DFT results

diamond cubic Si (Fd-3m), Ge on Si's site next to N on Si's site, charge 0, spin 1/2, about C3v symmetry, nucleus: Si with 4 Si at 2.35 to 2.36 Å, 7.6 Å from the atom with the most spin, mean of 3 alike by HSE06 (remark: sensitive to the k-mesh; the isotropic part lacks core polarization) -> principal ²⁹Si hyperfine value (smallest in size) -5.80 MHz, principal ²⁹Si hyperfine value (middle in size) -6.16 MHz, principal ²⁹Si hyperfine value (largest in size) -8.17 MHz
α-quartz silica (P3221), nearest-neighbor H_i–N_O pair, charge -1, spin 1/2, about C1 symmetry, nucleus: Si with 4 O at 1.66 to 1.70 Å, 2.29 Å from the atom with the most spin by HSE06 (remark: this charge is never the stable one; the isotropic part lacks core polarization) -> principal ²⁹Si hyperfine value (smallest in size) -568 MHz, principal ²⁹Si hyperfine value (middle in size) -569 MHz, principal ²⁹Si hyperfine value (largest in size) -663 MHz
beta-silicon nitride, B_Si, charge 0, spin 1/2, about Cs symmetry, nucleus: Si with 4 N at 1.72 to 1.81 Å, 1.81 Å from the atom with the most spin, mean of 2 alike by HSE06 (remark: the isotropic part lacks core polarization) -> principal ²⁹Si hyperfine value (smallest in size) 26.7 MHz, principal ²⁹Si hyperfine value (middle in size) 27.1 MHz, principal ²⁹Si hyperfine value (largest in size) 27.7 MHz
4H-silicon carbide (P63mc), nearest-neighbor O_C–B_C pair, 4H polytype, charge 0, spin 1/2, on the hexagonal site of C and the quasi-cubic site of C, about Cs symmetry, nucleus: Si with 3 C at 1.86 to 1.87 Å, with the most spin by HSE06 (remark: the isotropic part lacks core polarization) -> principal ²⁹Si hyperfine value (smallest in size) -285 MHz, principal ²⁹Si hyperfine value (middle in size) -286 MHz, principal ²⁹Si hyperfine value (largest in size) -476 MHz